{"compound": "Na2LiS3", "space_group": "Amm2", "method": "DFT-PBEsol", "remark": "doubtful: the cell and its end members may not have kept one structure", "alloy formation enthalpy from the P-62m parent compounds NaS and LiS [meV/atom]": 34.52}